Simulation summary

Q: What does ωB97M-V/C-PCM//B3LYP-D4 give for the aqueous reaction H2O + Sn(OH)(OSnOH) → Sn(OH)2 + Sn(OH)2 (undissociated molecules at 1 mol/L in pure water, no explicit solvent) (remark: checked against only a few measurements)?
A: The Gibbs energy of reaction at 25 °C is 2.7 kJ/mol.